{"formula": "rhombohedral ordered Hf0.25Ti0.75C", "sg": "#166", "xc": "r²SCAN", "computed band gap [eV]": 0.00}
{"formula": "tetragonal Rb2K4Co2O5", "sg": "#136", "xc": "r2SCAN+rVV10", "shear modulus [GPa]": 10, "Young's modulus [GPa]": 27}
{"formula": "hexagonal NaCl", "sg": "#194", "measured": "NaCl (Fm-3m): band gap 8.77 eV (direct)", "xc": "HSE06", "computed band gap [eV]": 6.13}
{"formula": "hexagonal K2HfO3", "sg": "#193", "xc": "r²SCAN", "volume [Å³ per atom]": 15.1}